* low quartz (SiO2), O self-interstitial paired with the O self-interstitial, charge -1, spin 1/2, about C1 symmetry, nucleus: O with 1 O at 1.31 Å and 1 Si at 1.97 Å, part of the defect, 1.31 Å from the atom with the most spin: HSE06 net p spin on the atom (in its PAW sphere) 0.365 electrons
* monoclinic HfO2 [P21/c], Mn on Hf's site, charge -1, spin 2, about C1 symmetry, nucleus: O with 1 Mn at 1.88 Å and 2 Hf at 2.05 to 2.12 Å, 1.88 Å from the atom with the most spin: HSE06 net p spin on the atom (in its PAW sphere) -0.016 electrons